First-principles data

crystal & space group & functional & remark & polycrystalline transverse sound velocity [km s⁻¹] & Debye temperature derived from elastic moduli [K] \\
\hline
monoclinic Zn7S3TeSe3 & Cm & MACE-MPA-0 (machine-learned potential) & - & 2.354 & 275.5 \\
orthorhombic ordered Fe3Al0.75Ga0.25 & Imm2 & PET-OMat-S (machine-learned potential) & - & 2.632 & 382.0 \\
orthorhombic W4Re3MoSn4 & Amm2 & SevenNet-l3i5 (machine-learned potential) & - & 1.660 & 208.7 \\
orthorhombic BaSrCo3O5 & Imm2 & PET-OMat-S (machine-learned potential) & - & 2.869 & 397.1 \\
triclinic Fe5NiIr5Ga & P1 & PET-OMat-S (machine-learned potential) & not the ground state & 2.948 & 417.2 \\
Fe3Co2Ni & P4mm & DFT-PBEsol & - & 2.435 & 369.7 \\
tetragonal Mo10CuRhAl4 & I-42m & PET-OMAD-S (machine-learned potential) & - & 3.458 & 469.3 \\
Cr12Ir3Rh & Fm-3 & SevenNet-l3i5 (machine-learned potential) & - & 2.378 & 344.7 \\
tetragonal Mg2Sc2RhAg3 & I4/mmm & PET-MAD-S 1.6 (machine-learned potential) & - & 2.243 & 285.0 \\
monoclinic Eu2ZnCu3Ga4 & Cm & PET-OMat-S (machine-learned potential) & - & 1.875 & 235.5 \\
Cs2Rb2Cd4SbAs3 & I4mm & MACE-MPA-0 (machine-learned potential) & - & 1.406 & 143.5 \\
monoclinic Rb2CaZn2Se2S2 & Cm & SevenNet-0 (machine-learned potential) & - & 1.791 & 196.9 \\
trigonal Al2BPAs2 & P3m1 & DFT-r2SCAN & - & 3.797 & 469.5 \\
triclinic MgHgZn2Te3Se & P1 & DFT-r2SCAN & - & 1.830 & 196.8 \\
NaSr2Pb2B3N6 & Fmmm & DFT-HSE06 & - & 2.721 & 362.6 \\
hexagonal TaVGe & P-62m & DFT-PBEsol & - & 2.865 & 386.3 \\